Crystal, Case, Method, Remark, Electric quadrupole coupling constant C_Q of the O-17 nucleus [MHz], EFG tensor asymmetry
non-crystalline InGaZnO4, "O atom (bonded to 1 Ga and 2 Zn; 2.77 Å from the defect) at an O vacancy holding one H (charge -1; as H on metal; the missing O was bonded to 1 In, 1 Ga and 2 Zn; nearest metals Zn at 1.9 Å, Zn at 2.1 Å, In at 2.7 Å, Ga at 2.7 Å and Zn at 3.1 Å)", r2SCAN meta-GGA, "such values missed their lab check; a learned potential made the glass; metals trap two of the electrons, and in HSE06 such forms are almost never as stable as charge +1", 4.56, 0.64